- VW₃(221) in Pm-3n, cubic: r2SCAN meta-GGA work function φ 4.15 eV
- LuPb₃(221) in Pm-3m, cubic: r2SCAN meta-GGA work function φ 3.75 eV
- hexagonal Sb₂Te(01-11): r2SCAN+D4 work function φ 4.25 eV
- K2HfReO6 in P-6m2, (11-20) surface: r2SCAN+rVV10 work function φ 4.30 eV